| crystal | symmetry | case | theory | remark | result |
|---|---|---|---|---|---|
| TaVFe4 | F-43m | neutral Ta vacancy, 24-atom cell | WC | doubtful | DOS within ~0.4 eV of EF 1.192 states/eV per atom; DOS spin polarization near EF -7.19 % |
| Pd7Te | Fm-3m, No. 225 | platinum substituting for palladium (next to 10 Pd and 2 Te), 14.3% Pt doping | r2SCAN meta-GGA | - | DOS within ~0.4 eV of EF 1.142 states/eV per atom |
| GaCu2Hf2 | P4/mbm, No. 127 | tin substituting for gallium, on 1 of 6 sublattice sites | r2SCAN+SOC | - | DOS within ~0.4 eV of EF 0.496 states/eV per atom |
| Co2MnAs2 | P-3m1, No. 164 | - | BEEF-vdW | - | DOS within ~0.4 eV of EF 0.870 states/eV per atom; DOS spin polarization near EF -2.11 %; maximum spin magnetic moment on a single atom 3.546 μ_B |
| Ni2Zr3Ge4 | C2/m | - | r2SCAN+SOC | - | DOS within ~0.4 eV of EF 0.471 states/eV per atom |
| TiPt4Se10 | P-3m1 | neutral Se-on-Pt antisite (site 2 of 2), 45-atom cell | r2SCAN+D3(BJ) | - | DOS within ~0.4 eV of EF 0.222 states/eV per atom |
| NiY2Ge3 | P6/mmm, No. 191 | zinc substituting for nickel, on 1 of 4 sublattice sites | DFT (PBEsol) | - | DOS within ~0.4 eV of EF 0.378 states/eV per atom |
| FeHf6Ge2 | P31m, No. 157 | - | DFT-LDA | - | DOS within ~0.4 eV of EF 0.982 states/eV per atom |
| GaInCo4Y4 | C2, No. 5 | - | DFT-LDA | - | DOS within ~0.4 eV of EF 0.913 states/eV per atom; DOS spin polarization near EF -3.58 %; maximum spin magnetic moment on a single atom 0.156 μ_B |
| W3TaS2Se6 | P-6m2, No. 187 | - | SCAN+rVV10 | - | DOS within ~0.4 eV of EF 0.170 states/eV per atom |
| Ga3Ru2Mg3 | P-62m, No. 189 | nickel substituting for ruthenium, on 1 of 6 sublattice sites | mBEEF | - | DOS within ~0.4 eV of EF 0.459 states/eV per atom |
| NbScGe | I4/mmm, No. 139 | - | HISS | - | DOS within ~0.4 eV of EF 0.596 states/eV per atom |
| D022 Ni3W | - | neutral missing tungsten atom, supercell of 36 atoms | BEEF-vdW | - | DOS within ~0.4 eV of EF 0.643 states/eV per atom |
| CoRhRuMo | Pm, No. 6 | neutral cobalt antisite on the molybdenum site (site 1 of 2), supercell of 32 atoms | HSE06 hybrid DFT | - | DOS within ~0.4 eV of EF 0.456 states/eV per atom; DOS spin polarization near EF 1.17 %; total magnetic moment per cell 14.69 μ_B; maximum spin magnetic moment on a single atom 2.379 μ_B |
| Au2Sc3Mg | Pmc21, No. 26 | lead substituting for magnesium, on 1 of 4 sublattice sites | LAK | - | DOS within ~0.4 eV of EF 0.583 states/eV per atom |
| Ag4Pt7IrZr4 | C2, No. 5 | distant dopant pair | DFT-LDA | - | DOS within ~0.4 eV of EF 0.380 states/eV per atom |